DFT results

With r²SCAN, we obtain for PrPdSn (P-62m) a mean interband ε2 from 800 to 2500 nm of 27.
Calculations on Cu<sub>2</sub>HfGa (P6<sub>3</sub>/mmc) with r²SCAN yield a mean interband ε2 from 800 to 2500 nm of 18.
Calculations on MgRuP (Pnma) with r²SCAN yield a mean interband ε2 from 800 to 2500 nm of 18.
With r²SCAN, we obtain for ScMg<sub>2</sub>Ru (P4mm) a mean interband ε2 from 800 to 2500 nm of 35.
Calculations on Ca<sub>3</sub>PdPt<sub>8</sub> (R-3m) with r²SCAN yield a mean interband ε2 from 800 to 2500 nm of 46.
Calculations on Pt<sub>2</sub>AuZn (P4/mmm) with r²SCAN yield a mean interband ε2 from 800 to 2500 nm of 19.
With r²SCAN, we obtain for Ba2PdZn4Si3 (P-4m2) a mean interband ε2 from 800 to 2500 nm of 20.
With r²SCAN, we obtain for NbSb2 (I4/mcm) a mean interband ε2 from 800 to 2500 nm of 20.